DFT results

With r²SCAN+rVV10, we obtain for C13H16AgBrN2 (P-1, No. 2) an electron density of states mass of 10 m_e, an effective density of conduction states at 300 K of 8.1e+20 per cm³, a distance to the next conduction band of 0.01 eV, a hole mass of 12 m_e, a hole density of states mass of 7.3 m_e and an effective density of valence states at 300 K of 5e+20 per cm³.

With r2SCAN, we obtain for Ir2PdGa3 (P4/mmm) an electrons per atom (filled shells, Ir 5d) of 8.1, a band centre from the Fermi level (filled shells, Ir 5d) of -3.31 eV, an electrons per atom (filled shells, Pd 4d) of 9.3, a band centre from the Fermi level (filled shells, Pd 4d) of -3.79 eV, an electrons per atom (filled shells, Ga 4s) of 1.0 and a band centre from the Fermi level (filled shells, Ga 4s) of -8.24 eV.